Calculated properties

Cu3Al in P63/mmc, neutral copper monovacancy (VCu), Al-rich limit, 24-atom supercell
functional: LDA
remark: doubtful: it includes the strain energy of another functional's geometry
formation energy: 1.18 eV

Sc3RhGa2 in P4/mmm, neutral scandium-on-gallium antisite defect (ScGa), 24-atom supercell, referenced to the pure elements
functional: PET-OMat-S (machine-learned potential)
remark: doubtful: it relaxed to a cell whose proportions differ from the given one's by over 8%
formation energy: 1.52 eV

Ni2AgCuAl6 in P3m1, neutral aluminum monovacancy (VAl) (next to 1 Ag, 6 Al and 4 Ni), 40-atom supercell, referenced to the pure elements
functional: HSE06
remark: doubtful: it includes the strain energy of another functional's geometry
formation energy: 2.17 eV

Si7Ge4Sn3 in Cm, neutral Sn-on-Si antisite (site 5 of 7), 42-atom cell, from the pure elements
functional: PET-OMAD-S (machine-learned potential)
formation energy: 0.22 eV

BaCa3Pd in Pm-3m, neutral palladium monovacancy (VPd), 40-atom supercell, referenced to the pure elements
functional: r2SCAN
formation energy: 1.51 eV

Hf2Ga2Al in P4/mbm, neutral Al vacancy, 40-atom cell, from the pure elements
functional: PET-OMat-S (machine-learned potential)
formation energy: 1.70 eV

Sc5Rh4Sn in P4/mmm, neutral rhodium-on-tin antisite defect (RhSn), 40-atom supercell, referenced to the pure elements
functional: SOGGA
remark: doubtful: it includes the strain energy of another functional's geometry
formation energy: 0.43 eV

Cs4Au2AsBi in Amm2, neutral lithium interstitial defect (Li_i), 32-atom supercell, referenced to the pure elements
functional: MACE-MPA-0+D3(BJ) (machine-learned potential)
formation energy: 0.28 eV

Zr3MoRh2 in P4/mmm, neutral molybdenum-on-zirconium antisite defect (MoZr) (8-fold site), 24-atom supercell, referenced to the pure elements
functional: PBEsol
formation energy: 2.63 eV

Cd2Zn3S3Se2 in Imm2, neutral sulfur self-interstitial (S_i), 30-atom supercell, referenced to the pure elements
functional: PBEsol
formation energy: 1.43 eV

SnGeSeTe in Pm, neutral tellurium-on-tin antisite defect (TeSn), 32-atom supercell, referenced to the pure elements
functional: optB88-vdW
remark: doubtful
formation energy: 1.46 eV

Ti3AlB4 in Pmmm, neutral boron monovacancy (VB) (8-fold site), 32-atom supercell, referenced to the pure elements
functional: r2SCAN+rVV10
formation energy: 3.02 eV

Y2Ni3AlSi4 in P-4m2, neutral silicon monovacancy (VSi) (site 1 of 3), 30-atom supercell, referenced to the pure elements
functional: r2SCAN
formation energy: 2.34 eV

Sc4PtIn3 in P4/mmm, neutral In-on-Pt antisite, 32-atom cell, from the pure elements
functional: HSE06
remark: doubtful: it includes the strain energy of another functional's geometry
formation energy: 2.32 eV

Hf2CSe in P63/mmc, neutral hafnium monovacancy (VHf), 32-atom supercell, referenced to the pure elements
functional: HSE06
remark: doubtful: it includes the strain energy of another functional's geometry
formation energy: 3.85 eV

ZrTa2Ir9 in P4/mmm, neutral iridium monovacancy (VIr) (site 4 of 4), 24-atom supercell, referenced to the pure elements
functional: HSE06
remark: doubtful: it includes the strain energy of another functional's geometry
formation energy: 3.81 eV

MgCd3Zn2O6 in R3, neutral oxygen monovacancy (VO) (site 4 of 4), 24-atom supercell, referenced to the pure elements
functional: LDA
remark: doubtful: it includes the strain energy of another functional's geometry
formation energy: 3.13 eV

Ta2Sn3SSe9 in P1, neutral selenium monovacancy (VSe) (site 9 of 9), 30-atom supercell, referenced to the pure elements
functional: vdW-DF3-opt1
remark: doubtful: it includes the strain energy of another functional's geometry
formation energy: 1.18 eV

HfPtCuIn in F-43m, neutral B interstitial, 32-atom cell, from the pure elements
functional: r2SCAN
formation energy: 2.04 eV

ordered Mg0.25Zn0.75Pd in P4/mmm, neutral magnesium monovacancy (VMg), 32-atom supercell, referenced to the pure elements
functional: SevenNet-l3i5 (machine-learned potential)
formation energy: 1.87 eV

PdCuSn2 in P-3m1, neutral tin-on-palladium antisite defect (SnPd), 36-atom supercell, referenced to the pure elements
functional: MACE-MPA-0 (machine-learned potential)
formation energy: 1.64 eV

LaCuO3 in P21/c, neutral Cu vacancy, 40-atom cell, from the pure elements
functional: PBEsol+D3
remark: doubtful: it includes the strain energy of another functional's geometry
formation energy: 4.20 eV

RbTlClBr in P4/mmm, neutral chlorine-on-bromine antisite defect (ClBr), 32-atom supercell, referenced to the pure elements
functional: r2SCAN+rVV10
formation energy: -0.30 eV

La4As3Se in P2/c, neutral arsenic monovacancy (VAs) (site 1 of 3), 32-atom supercell, referenced to the pure elements
functional: HSE06
remark: doubtful: it includes the strain energy of another functional's geometry
formation energy: 4.17 eV